As3 C8 Sn3 Ta3 Ti9 in #6 / a learned potential, harmonic, on a structure that the potential relaxed and DFT didn't / lowest optical phonon at Γ (negative if imaginary) by a learned potential: 37 cm⁻¹ / highest phonon at Γ without the LO shift by a learned potential: 704 cm⁻¹ / lowest phonon among the waves that double the cell (negative if imaginary) by a learned potential: 9 cm⁻¹ / most imaginary phonon (negative, or 0 if there is none) by a learned potential: 0 cm⁻¹ / top of the phonon spectrum by a learned potential: 708 cm⁻¹ / mean phonon frequency by a learned potential: 332 cm⁻¹
Se2 Sn1 in #10 / r²SCAN+rVV10 / shear modulus: 19 GPa / Young's modulus: 50 GPa